Within transition-state theory on rev-vdW-DF2//r2SCAN+rVV10, the reaction N-H* + MoCl5 → N-MoCl4* + HCl at a full inhibitor layer of methanesulfonic acid (bound by MeSO3H + NH2* → CH3SO3* + NH3; 3.4 per nm²) on a-Si3N4 with 4.3 NH2/nm² and 4.3 NH/nm² (lateral cell area 1.16 nm², under 10 Pa of gas) (remark: not checked against measurements; an unconfirmed saddle; its edge-sharing tetrahedra may be unusually reactive; one patch of a glass that a learned potential made; the slab has a lower form; with estimated vibrations) is found to have an Arrhenius activation energy at 400 °C, relative to the adsorbed state of 2.19 eV, a base-10 logarithm of the unimolecular rate constant from the adsorbed state in s⁻¹ at 400 °C of -3.2, a decadic logarithm of the reverse reaction rate constant, k in s⁻¹, at 400 °C of -0.2 and a log10 of the reaction probability at 400 °C of -17.7.
Within transition-state theory on rev-vdW-DF2//r2SCAN+rVV10, the reaction O-H* + Hf(NEtMe)4 → O-Hf(NEtMe)3* + HNEtMe (Hf(NEtMe)4 = tetrakis(ethylmethylamido)hafnium) at a full inhibitor layer of bis(dimethylamino)dimethylsilane (bound by SiMe2(NMe2)2 + H* → SiC4H12N* + C2H7N; 2.1 per nm²) on amorphous SiO2 surface bearing 4.1 OH groups per nm² (lateral cell area 1.45 nm², under 10 Pa of gas) (remark: not checked against measurements; from a constrained structure, not a true saddle; one patch of a glass that a learned potential made; the slab has a lower form; with estimated vibrations) is found to have an Arrhenius activation energy at 250 °C, relative to the adsorbed state of 0.95 eV, a base-10 logarithm of the unimolecular rate constant from the adsorbed state in s⁻¹ at 250 °C of -0.4, a decadic logarithm of the reverse reaction rate constant, k in s⁻¹, at 250 °C of 4.1 and a log10 of the reaction probability at 250 °C of -14.9.
The reaction HfCp(NMe2)3 → C11H22HfN3* + H* (by C-H scission; HfCp(NMe2)3 = (cyclopentadienyl)tris(dimethylamido)hafnium) at a full inhibitor layer of butylamine (bound by BuNH2 → C4H10N* + ½ H2; 6.1 per nm²), less one molecule per cell, on clean W(110) (lateral cell area 1.48 nm², under 10 Pa of gas) was studied in transition-state theory on r2SCAN+rVV10 (remark: not checked against measurements; from a constrained structure, not a true saddle; the inhibitors move aside, over an unknown barrier; with estimated vibrations), where its Arrhenius activation energy at 250 °C, relative to the adsorbed state equals 5.32 eV, its log10 A (s⁻¹), reaction from the adsorbed state, 250 °C equals 8.2, its base-10 logarithm of the unimolecular rate constant from the adsorbed state in s⁻¹ at 250 °C equals -43.0 and its log10 of the reaction probability at 250 °C equals -56.1.
The reaction [C2F3O2]* + MoO2Cl2 → Cl* + [C2F3O2]MoO2Cl* at a full inhibitor layer of CF3COOH (bound by CF3COOH → C2O2F3* + ½ H2; 5.6 per nm²), less one molecule per cell, on TiN (100), bare (lateral cell area 1.78 nm², under 10 Pa of gas) was studied in transition-state theory on r2SCAN+rVV10 (remark: not checked against measurements; an unconfirmed saddle; with estimated vibrations), where its Arrhenius activation energy at 400 °C, relative to the adsorbed state equals 3.34 eV, its log10 A (s⁻¹), reaction from the adsorbed state, 400 °C equals 13.2, its base-10 logarithm of the unimolecular rate constant from the adsorbed state in s⁻¹ at 400 °C equals -11.8, its decadic logarithm of the reverse reaction rate constant, k in s⁻¹, at 400 °C equals 8.3 and its log₁₀ of the forward reaction rate per surface site (s⁻¹) at 400 °C, back reaction ignored equals -12.0.
Within transition-state theory on r2SCAN+rVV10, the reaction [C6H6N]* + MoCl5 → Cl* + [C6H6N]MoCl4 at a full inhibitor layer of aniline (bound by aniline + OH* → C6H6N* + H2O; 4.2 per nm²) on amorphous HfO2 surface bearing 6.7 OH groups per nm² (lateral cell area 1.19 nm², under 10 Pa of gas) (remark: not checked against measurements; from a constrained structure, not a true saddle; one patch of a glass that a learned potential made; the adsorbed precursor is ionized, so this holds only at about one per cell; with estimated vibrations) is found to have an Arrhenius activation energy at 400 °C, relative to the adsorbed state of 0.95 eV, a log10 A (s⁻¹), reaction from the adsorbed state, 400 °C of 11.0 and a base-10 logarithm of the unimolecular rate constant from the adsorbed state in s⁻¹ at 400 °C of 3.9.